Simulation summary

Calculations on a neutral Sn-on-Si antisite (site 5 of 7) in Si7GeSn6 (Imm2) (28-atom cell, from the pure elements) with DFT (r2SCAN) yield an E_f of 0.10 eV.
With PBEsol+DMFT, we obtain for Nb substituting for Hf (13-fold site) in Hf6CoZn2 (P-62m) (8.33% Nb) a largest paramagnetic-state d-shell local moment at long times of 0.248 Bohr magnetons and a largest instantaneous d-shell moment m_inst of 1.816 Bohr magnetons.
With r2SCAN+D3(BJ), we obtain for InGa₇Se₆S₂ (P3m1) an a-axis length of 3.743 Å and a cell length c of 32.11 Å.
Calculations on Si substituting for Co (Si_{Co}) in delafossite PtCoO₂ (1 out of 7) with DFT (r2SCAN) yield a substitution energy of -2.74 eV.
With DFT (r2SCAN), we obtain for NaLiCuF₆ (P312) an a-axis length of 5.001 Å, a cell length c of 4.882 Å, a ρ of 3.258 g/cc, an average nearest-neighbor distance of 1.893 Å and a minimum distance between any two atoms of 1.822 Å.
With hybrid DFT (HSE06), we obtain for Y₄Sc₃InN₈ (R3m) a theoretical largest eigenvalue gap in the neighborhood of the Fermi level of 1.296 eV and a theoretical gap between the highest occupied and lowest unoccupied levels of 1.296 eV.
With hybrid DFT (HSE06), we obtain for a (100) film of SrLa4Pt4 (about 10 Å thick (on the ordered crystal's own axes), with Sc for the outermost La) a work function φ of 3.16 eV.
Calculations on the (101) LaCo₂As₂ surface (I4/mmm) (film thickness 11.2 Å) with WC yield a work function φ of 4.40 eV.
Calculations on Fe substituting for Ga (Fe_{Ga}) in MnGa₄ (R3̄m) (1 out of 24) with PBEsol+DMFT yield a largest paramagnetic-state d-shell local moment at long times of 2.156 Bohr magnetons and a largest instantaneous d-shell moment m_inst of 2.448 Bohr magnetons.
With DFT (r2SCAN), we obtain for Cl substituting for S (Cl_{S}) (site 1 of 2) in Sc₄SeS₃ (Cmmm) (1 out of 12) a substitution energy of 2.09 eV.
Calculations on ScNi4Zn (F-43m) with mBEEF yield a density of states within about 0.4 eV of the Fermi energy of 0.660 states/eV per atom.
With DFT-PBEsol, we obtain for a (110) film of Y2NiIn (about 7 Å thick (on the ordered crystal's own axes)) a density of states within about 0.2 eV of the Fermi energy of 0.857 states/eV per atom.